First-principles data

a learned potential, on a structure that it relaxed and DFT didn't predicts that CaGeN2 (I-42d) (partner: Ag(111), face: (1 0 1)) has an adhesion work with the silver (111) surface predicted by a machine-learned interatomic potential on its own optimized geometry, without DFT optimization of 0.97 J m-2, a MLIP wetting ratio with Ag(111) (MLIP-relaxed structure, no DFT relaxation) of 0.40 and an interfacial energy γ_int against Ag(111) computed and optimized with a machine learning interatomic potential without DFT optimization of 2.06 J m-2.